[transition-state theory on r2SCAN+rVV10] OH-terminated α-cristobalite SiO2(101), 4.9 single SiOH/nm², reaction O-SiMe3* + SiH2Cl2 → O-SiH2Cl* + SiMe3Cl (inhibitor's displacement; following O-H* + SiMe3(NMe2) → O-SiMe3* + HNMe2; the grafted Si is bonded to one O of the surface), surface supercell of 1.63 nm² (remark: not checked against measurements): log10 of the gas-surface reaction rate in s⁻¹ per free site at a reactant gas pressure of 1 Torr and 100 °C = -25.6, log10 of the gas-surface reaction rate in s⁻¹ per free site at a reactant gas pressure of 1 Torr and 200 °C = -20.3, log10 of the gas-surface reaction rate in s⁻¹ per free site at a reactant gas pressure of 1 Torr and 300 °C = -16.9, log10 of the gas-surface reaction rate in s⁻¹ per free site at a reactant gas pressure of 1 Torr and 400 °C = -14.4, log₁₀ of the first-order rate constant for reaction from the adsorbed state, in s⁻¹, at 100 °C = -19.3, log₁₀ of the first-order rate constant for reaction from the adsorbed state, in s⁻¹, at 200 °C = -13.0
[transition-state theory on HSE06-D3(BJ)//r2SCAN+rVV10 with a ωB97M-V cluster correction] otherwise Cl-covered Ge(001)-2×1, reaction SiHCl3(g) → SiHCl2* + Cl* (dissociative adsorption) at the two atoms of one dimer (bare Ge and bare Ge), 2.56 nm² cell (remark: r2SCAN+rVV10 missed its lab check on barriers): log10 of the gas-surface reaction rate in s⁻¹ per free site at a reactant gas pressure of 1 Torr and 300 °C = -0.5, log10 of the gas-surface reaction rate in s⁻¹ per free site at a reactant gas pressure of 1 Torr and 400 °C = -0.3, log10 of the gas-surface reaction rate in s⁻¹ per free site at a reactant gas pressure of 1 Torr and 500 °C = -0.1, log₁₀ of the first-order rate constant for reaction from the adsorbed state, in s⁻¹, at 300 °C = 4.3, log₁₀ of the first-order rate constant for reaction from the adsorbed state, in s⁻¹, at 400 °C = 5.4, log₁₀ of the first-order rate constant for reaction from the adsorbed state, in s⁻¹, at 500 °C = 6.3
[transition-state theory on r2SCAN+rVV10] unpassivated Si(100) p(2×2) surface with buckled dimers, reaction SiMe3Cl → SiMe3* + Cl* (dissociative adsorption), surface supercell of 1.18 nm² (remark: this method missed its lab check on barriers): log10 of the gas-surface reaction rate in s⁻¹ per free site at a reactant gas pressure of 1 Torr and 100 °C = 3.7, log10 of the gas-surface reaction rate in s⁻¹ per free site at a reactant gas pressure of 1 Torr and 200 °C = 3.0, log10 of the gas-surface reaction rate in s⁻¹ per free site at a reactant gas pressure of 1 Torr and 300 °C = 2.5, log10 of the gas-surface reaction rate in s⁻¹ per free site at a reactant gas pressure of 1 Torr and 400 °C = 2.2, log₁₀ of the first-order rate constant for reaction from the adsorbed state, in s⁻¹, at 100 °C = 6.9, log₁₀ of the first-order rate constant for reaction from the adsorbed state, in s⁻¹, at 200 °C = 7.9
[transition-state theory on rev-vdW-DF2//r2SCAN+rVV10] H-terminated GaN(0001)-(2×2) with N adatoms, reaction In(CH3)3(g) + H* → In(CH3)2* + CH4(g) (exchange with a surface group; the molecule's C atom bonds to the surface group's H atom, and the rest of the molecule stays on the surface) at a surface N adatom, surface supercell of 1.05 nm² (remark: not checked against measurements): log10 of the gas-surface reaction rate in s⁻¹ per free site at a reactant gas pressure of 1 Torr and 700 °C = -2.0, log10 of the gas-surface reaction rate in s⁻¹ per free site at a reactant gas pressure of 1 Torr and 900 °C = -1.4, log10 of the gas-surface reaction rate in s⁻¹ per free site at a reactant gas pressure of 1 Torr and 1100 °C = -1.0, log₁₀ of the first-order rate constant for reaction from the adsorbed state, in s⁻¹, at 700 °C = 5.8, log₁₀ of the first-order rate constant for reaction from the adsorbed state, in s⁻¹, at 900 °C = 6.9, log₁₀ of the first-order rate constant for reaction from the adsorbed state, in s⁻¹, at 1100 °C = 7.7